Crystal; Space group; Functional; Remark; Result
Ga3Ge2Mn5; Cmcm; r2SCAN; -; formation energy -0.1 eV per atom
BeTe2Zn; I-42d; derived from a search for surface states (r²SCAN+rVV10); may differ on a face or cut of like energy; semilocal Eg(surface)/Eg(bulk) 94 %